formula, symmetry, functional, remark, net magnetic moment μ [Bohr magnetons per atom]
BaGa2GeSe6, P1, r2SCANh, -, 0.00
Er11Ir4Tl9, "Cmmm, No. 65", r2SCAN meta-GGA, 4f moments left out, 0.00
η-CMn3Mo3, -, r2SCAN meta-GGA, -, 0.41
RaSb2O6, Cmcm, r2SCAN meta-GGA, -, 0.00
orthorhombic sodium tantalate, "Pnma, No. 62", r2SCAN meta-GGA, -, 0.00
GeRu2Ta, "I4/mmm, No. 139", r2SCAN meta-GGA, the magnetic order is undecided, 0.23
In3La, "Pm-3m, No. 221", r2SCAN meta-GGA, -, 0.00
MgRhBi, Pnma, r2SCAN+rVV10, -, 0.00